| Formula | Symmetry | Case | Method | Remark | Result | observed |
|---|---|---|---|---|---|---|
| W3MoGeSi7 | Imm2, no. 44 | neutral germanium-on-silicon antisite (Ge_Si) (site 2 of 5), 36-atom host supercell | DFT (PBEsol) | - | electronic density of states near the Fermi level (within about 0.4 eV) 0.146 states/eV per atom | - |
| HfMo3Se2Te6 | P3m1, no. 156 | - | rVV10 | - | electronic density of states near the Fermi level (within about 0.4 eV) 0.298 states/eV per atom | - |
| Rh2CuSi | P4/mmm | - | DFT (PBEsol) | - | electronic density of states near the Fermi level (within about 0.4 eV) 0.486 states/eV per atom | - |
| Hf2Te3Se | Pm, no. 6 | - | rev-vdW-DF2 | - | electronic density of states near the Fermi level (within about 0.4 eV) 0.244 states/eV per atom; excess enthalpy over a mechanical mixture of R-3m HfSe2 and R-3m HfTe2 6.436 meV atom⁻¹ | - |
| Sc5BiTe4 | Immm, no. 71 | neutral scandium vacancy (V_Sc) (site 3 of 3), 30-atom host supercell | r2SCAN meta-GGA | - | electronic density of states near the Fermi level (within about 0.4 eV) 0.645 states/eV per atom | - |
| Cu3Al4 | R-3m | Sn substituting for Al (next to 6 Al and 6 Cu), 25% Sn | DFT (PBEsol) | - | electronic density of states near the Fermi level (within about 0.4 eV) 0.323 states/eV per atom | - |
| MnS2 | Pm, no. 6 | - | vdW-DF2 | - | electronic density of states near the Fermi level (within about 0.4 eV) 0.280 states/eV per atom; highest spin magnetic moment among all atomic sites 2.531 μB | MnS2 (pyrite, Pa-3): ordered moment = 5 μB (for Mn) |
| MgZr2Al | P4/mmm | neutral Al vacancy, 36-atom cell | r2SCAN meta-GGA | - | electronic density of states near the Fermi level (within about 0.4 eV) 0.821 states/eV per atom | - |
| Hf3Ni2Ge4 | C2/m, no. 12 | - | r2SCAN+rVV10 | - | electronic density of states near the Fermi level (within about 0.4 eV) 0.411 states/eV per atom | - |
| Sr3ScTi2O9 | P-3m1 | neutral Sr vacancy (site 1 of 2), 30-atom cell | DFT (PBEsol) | - | electronic density of states near the Fermi level (within about 0.4 eV) 0.607 states/eV per atom | - |
| Zr2RuPt3Si4 | P-4m2, no. 115 | neutral platinum vacancy (V_Pt) (5-fold site), 30-atom host supercell | HSE06 hybrid DFT | - | electronic density of states near the Fermi level (within about 0.4 eV) 0.252 states/eV per atom | - |
| Ag2Zn7 | P-31m, no. 162 | cadmium substitutional on silver (Cd_Ag), 1 of 6 replaced | DFT-LDA | - | electronic density of states near the Fermi level (within about 0.4 eV) 0.311 states/eV per atom | - |
| Zr2TiN2 | C2/m | neutral Ti-on-Zr antisite (4-fold site), 30-atom cell | HISS | - | electronic density of states near the Fermi level (within about 0.4 eV) 0.288 states/eV per atom | - |
| MgAg6Al | P-6m2 | neutral N interstitial, 24-atom cell | vdW-DF2 | - | electronic density of states near the Fermi level (within about 0.4 eV) 0.283 states/eV per atom | - |
| YUO4 | I41/amd, no. 141 | neutral lithium interstitial (Li_i), 24-atom host supercell | optPBE-vdW | doubtful | electronic density of states near the Fermi level (within about 0.4 eV) 0.703 states/eV per atom; near-EF spin polarization 89.83 % | - |
| Fe3CoPtNi3 | Fmmm, no. 69 | neutral iron vacancy (V_Fe) (next to 2 Co, 2 Fe, 6 Ni and 2 Pt), 32-atom host supercell | BEEF-vdW | - | electronic density of states near the Fermi level (within about 0.4 eV) 0.902 states/eV per atom; near-EF spin polarization -51.53 %; cell spin magnetic moment 45.13 μB; highest spin magnetic moment among all atomic sites 2.781 μB | - |
| HfTaFe4 | F-43m | Nb substituting for Ta, 12.5% Nb | r2SCAN meta-GGA | - | electronic density of states near the Fermi level (within about 0.4 eV) 0.708 states/eV per atom; near-EF spin polarization 2.74 %; cell spin magnetic moment 59.46 μB; highest spin magnetic moment among all atomic sites 2.407 μB | - |
| FeSi2 | P4/mmm, no. 123 | molybdenum substitutional on silicon (Mo_Si), 1 of 16 replaced | HISS | - | electronic density of states near the Fermi level (within about 0.4 eV) 0.178 states/eV per atom | - |
| ScZr5Rh6 | Cmmm, no. 65 | - | HSE06 hybrid DFT | - | electronic density of states near the Fermi level (within about 0.4 eV) 0.731 states/eV per atom | - |
| Zr3NbAl12 | P4mm, no. 99 | germanium substitutional on aluminum (Ge_Al) (site 2 of 8), 1 of 24 replaced | DFT (PBEsol) | - | electronic density of states near the Fermi level (within about 0.4 eV) 0.329 states/eV per atom | - |
| Hf3ZrS7Te | P3m1, no. 156 | - | r2SCAN-L | doubtful | electronic density of states near the Fermi level (within about 0.4 eV) 0.174 states/eV per atom | - |
| YPtZnAl2 | I4mm | - | r2SCAN+SOC | - | electronic density of states near the Fermi level (within about 0.4 eV) 0.463 states/eV per atom | - |
| NiAu4Cu2 | I4/mmm, no. 139 | - | SCAN+rVV10 | - | electronic density of states near the Fermi level (within about 0.4 eV) 0.448 states/eV per atom | - |
| Ti2WGe2 | P4/mbm, no. 127 | hafnium substitutional on titanium (Hf_Ti), 1 of 12 replaced | HSE06 hybrid DFT | - | electronic density of states near the Fermi level (within about 0.4 eV) 0.308 states/eV per atom | - |
| W4ReMo3Sn4 | Amm2, no. 38 | - | HSE06 hybrid DFT | - | electronic density of states near the Fermi level (within about 0.4 eV) 0.322 states/eV per atom | - |
| La4AgZn2Al | R-3m, no. 166 | - | r2SCAN meta-GGA | - | electronic density of states near the Fermi level (within about 0.4 eV) 0.893 states/eV per atom | - |
| Ru3PtAl4 | R-3m | neutral Ru-on-Al antisite (8-fold site), 32-atom cell | HSE06 hybrid DFT | - | electronic density of states near the Fermi level (within about 0.4 eV) 0.315 states/eV per atom | - |
| Ti10CuSb5 | C2, no. 5 | - | mBEEF | - | electronic density of states near the Fermi level (within about 0.4 eV) 0.859 states/eV per atom | - |
| MgPt6Sn | P4/mmm, no. 123 | neutral platinum vacancy (V_Pt) (next to 2 Mg, 8 Pt and 2 Sn), 32-atom host supercell | HISS | - | electronic density of states near the Fermi level (within about 0.4 eV) 0.420 states/eV per atom | - |
| Ta2Fe3Co | R-3m, no. 166 | - | DFT (PBEsol) | - | electronic density of states near the Fermi level (within about 0.4 eV) 1.264 states/eV per atom; near-EF spin polarization -5.28 %; highest spin magnetic moment among all atomic sites 1.153 μB | - |
| Mn6Co6WGe5 | P-62m, no. 189 | distant dopant pair | DFT (PBEsol) | - | electronic density of states near the Fermi level (within about 0.4 eV) 0.887 states/eV per atom; near-EF spin polarization -16.80 %; highest spin magnetic moment among all atomic sites 2.206 μB | - |
| PdNi3Se6 | R3, no. 146 | neutral palladium self-interstitial (Pd_i), 30-atom host supercell | TM | - | electronic density of states near the Fermi level (within about 0.4 eV) 0.595 states/eV per atom | - |